According to HSE06 + SOC, Zn6La2Ge3 [P-62m, hexagonal] has an intrinsic carrier density at 300 K of 2.7e+20 cm⁻³, an intrinsic carrier density at 600 K of 3e+20 cm⁻³ and an intrinsic carrier density at 900 K of 3.6e+20 cm⁻³.
According to HSE06 + SOC, ZnIn2TeSe3 [P1] has an intrinsic carrier density at 900 K of 1.3e+15 cm⁻³.
At the HSE06 + SOC level, HgZnTe2 [Cm] shows an intrinsic carrier density at 600 K of 5.1e+15 cm⁻³ and an intrinsic carrier density at 900 K of 1.1e+17 cm⁻³.
According to r2SCAN + SOC, Sn5CaTe6 [C2/m, monoclinic] (remark: The undoped crystal's own electrons and holes change the coefficient by 10 μV/K or more up to 10¹⁸ per cm³ at 600 K and up to 10¹⁹ at 900 K, and the second set's often at heavier doping and lower temperature too. Those values hang on the gap, and on giving electrons and holes the same relaxation time. r2SCAN usually makes a gap too narrow. HSE06 gives these bands a gap of 0.51 eV) has an intrinsic carrier density at 300 K of 1.3e+15 cm⁻³, an intrinsic carrier density at 600 K of 2.9e+17 cm⁻³ and an intrinsic carrier density at 900 K of 3.6e+18 cm⁻³.
According to r2SCAN + SOC, Rb2Se2 [P-62m] (remark: The undoped crystal's own electrons and holes change the coefficient by 10 μV/K or more up to 10¹⁹ per cm³ at 900 K, and the second set's often at heavier doping and lower temperature too. Those values hang on the gap, and on giving electrons and holes the same relaxation time. r2SCAN usually makes a gap too narrow. HSE06 gives these bands a gap of 1.74 eV) has an intrinsic carrier density at 600 K of 4e+15 cm⁻³ and an intrinsic carrier density at 900 K of 3.2e+17 cm⁻³.
At the HSE06 + SOC level, Cd3Se2S [Cc, monoclinic] shows an intrinsic carrier density at 900 K of 1.2e+15 cm⁻³.
According to HSE06 + SOC, AlCuOSe [P4/nmm, tetragonal] has an intrinsic carrier density at 300 K of 2.6e+20 cm⁻³, an intrinsic carrier density at 600 K of 3.4e+20 cm⁻³ and an intrinsic carrier density at 900 K of 4.5e+20 cm⁻³.
According to r2SCAN + SOC, InBiS [C2/m, monoclinic] (remark: The undoped crystal's own electrons and holes change the coefficient by 10 μV/K or more up to 10¹⁹ per cm³ at 600 K and up to 10¹⁹ at 900 K, and the second set's often at heavier doping and lower temperature too. Those values hang on the gap, and on giving electrons and holes the same relaxation time. r2SCAN usually makes a gap too narrow. HSE06 gives these bands a gap of 0.41 eV) has an intrinsic carrier density at 300 K of 1.8e+16 cm⁻³, an intrinsic carrier density at 600 K of 1.3e+18 cm⁻³ and an intrinsic carrier density at 900 K of 7.2e+18 cm⁻³.
At the r2SCAN + SOC level, ZnCdSe2 [P-4m2, tetragonal] shows an intrinsic carrier density at 900 K of 9.6e+15 cm⁻³.
According to HSE06 + SOC, Hg5Te4Se [R3m, rhombohedral] has an intrinsic carrier density at 300 K of 2e+18 cm⁻³, an intrinsic carrier density at 600 K of 6.9e+18 cm⁻³ and an intrinsic carrier density at 900 K of 1.5e+19 cm⁻³.
At the r2SCAN + SOC level, BaAsS2 [P21/c, monoclinic] shows an intrinsic carrier density at 900 K of 2.3e+16 cm⁻³.
According to r2SCAN + SOC, CuAg2PS4 [I-4, tetragonal] has an intrinsic carrier density at 900 K of 1.1e+16 cm⁻³.
At the r2SCAN + SOC level, Cu2O [Imma, orthorhombic] (remark: The undoped crystal's own electrons and holes change the coefficient by 10 μV/K or more up to 10²⁰ per cm³ at 300 K, up to 10²¹ at 600 K and up to 10²¹ at 900 K, and the second set's often at heavier doping and lower temperature too. Those values, of which some even have their sign reversed, hang on the overlap, and on giving electrons and holes the same relaxation time. r2SCAN can close a real gap. HSE06 gives these bands a gap of 0.80 eV) shows an intrinsic carrier density at 300 K of 5.7e+18 cm⁻³, an intrinsic carrier density at 600 K of 1.9e+19 cm⁻³ and an intrinsic carrier density at 900 K of 4.1e+19 cm⁻³.
According to r2SCAN + SOC, Bi4As2S3 [P-3m1] (remark: The undoped crystal's own electrons and holes change the coefficient by 10 μV/K or more up to 10¹⁹ per cm³ at 300 K, up to 10²⁰ at 600 K and up to 10²⁰ at 900 K, and the second set's often at heavier doping and lower temperature too. Those values hang on the gap, and on giving electrons and holes the same relaxation time. r2SCAN usually makes a gap too narrow. HSE06 gives these bands a gap of 0.10 eV) has an intrinsic carrier density at 300 K of 5e+18 cm⁻³, an intrinsic carrier density at 600 K of 2.6e+19 cm⁻³ and an intrinsic carrier density at 900 K of 6.4e+19 cm⁻³.
According to HSE06 + SOC, Hf2Se3S [P-3m1] has an intrinsic carrier density at 600 K of 2.6e+15 cm⁻³ and an intrinsic carrier density at 900 K of 1.7e+17 cm⁻³.
At the r2SCAN + SOC level, Sr2BaAs2 [P-3m1, trigonal] shows an intrinsic carrier density at 900 K of 1.5e+16 cm⁻³.